{"formula": "MoO(OH)* → MoO* + OH* on Mo(110)", "xc": "rev-vdW-DF2", "Mo-O separation at the saddle point for the dissociating bond [Å]": 2.48, "magnitude of the TS imaginary frequency with the slab atoms held fixed [cm^-1]": 61, "transition-state net Bader charge of the adsorbate [e]": -1.23, "zero-point vibrational energy correction to the forward reaction barrier [eV]": -0.02}